DFT results

With DFT (PBEsol), we obtain for Hf-doped layered hexagonal AlN with charge-compensating cation vacancies (Hf on 6.25%, vacancies on 2.08% of cation sites), layers held flat (clamped to the wurtzite phase's (0001) plane at -3% biaxial strain, one quasi-random Al44Hf3N48 cell) (remark: not checked against measurements) a relative energy (wurtzite film = 0) of 541.6 meV per formula unit.
With PBEsol on HSE06 geometries, we obtain for C on Si's site next to interstitial C in 4H-SiC (P63mc) (4H polytype, charge +1, spin 1/2, on the quasi-cubic site of Si, about Cs symmetry) a combined contribution of all carbon atoms to the net spin magnetisation of 0.77 electrons and a combined contribution of all silicon atoms to the net spin magnetisation of 0.23 electrons.
With hybrid DFT (HSE06), we obtain for an As dangling bond (backed by one Al, one Ga and one In) with added NH2 near the interface of Al2O3 on As-terminated In0.5Ga0.5As(001) (1.1 Å into the In0.5Ga0.5As from interface 1, the upper As-terminated (001) face of In0.5Ga0.5As against Al2O3) (remark: one site in one model; the site was built around H, so may be tight; a lower structure may be missing; the passivant also bonds to other atoms; not checked against measurements) a passivation reaction energy (negative if exothermic) exchanging atoms with N<sub>2</sub> molecules and H<sub>2</sub> molecules at a Fermi level at mid-gap of In<sub>0.5</sub>Ga<sub>0.5</sub>As of -1.04 eV and a passivation reaction energy (negative if exothermic) from NH<sub>3</sub>, releasing 1/2 H<sub>2</sub>, Fermi level at mid-gap of In<sub>0.5</sub>Ga<sub>0.5</sub>As of 0.08 eV.
Calculations on the reaction Rh(CH2CHCH2)(CO)2* → Rh(CH2CHCH2)(CO)* + CO* on Si-terminated MnP-type RhSi(011) (axes b < a < c) precovered with 20.2 Rh per nm² (1.58 nm² cell) with harmonic transition-state theory on RPBE//rev-vdW-DF2 (remark: an adsorbed state may be short-lived; it may split as it lands; the surface itself rearranges; may be too fast, as any rise to the separated fragments isn't counted) yield a log10 of the forward rate constant in s⁻¹ at 200 °C of 13.0, a log10 of the forward rate constant in s⁻¹ at 300 °C of 13.1 and a log10 of the forward rate constant in s⁻¹ at 400 °C of 13.1.